Crystal  Symmetry  System  Method  Remark  CBM depth below vacuum [eV]
WMoSSe3  P2/m  sheet, 1 layer  HISS  doubtful  3.61
LuSeO3Cl  Pnma  (010) surface, 10.2 Å film  r²SCAN+D4  -  2.92